Calculated properties

Q: What does r²SCAN on r²SCAN+rVV10 geometries give for a surface Rh atom (bonded to 9 Rh, and to Cl of the adsorbate; 0.1 Å above the adsorbate-free surface's top heavy atom; one of 6 alike) beside reacted Cl2 (split into 2 × Cl (on Rh)) on bare Rh(111) (coverage 1.01 per nm²) (remark: other products may be lower)?
A: The Bader charge on Rh in the ground state is 0.06 e, the Bader charge of Rh with the core hole (hole charge included) is -0.06 e and the full span of initial-state Rh 3d5/2 XPS shifts within the set of like atoms (highest − lowest) is 0.11 eV.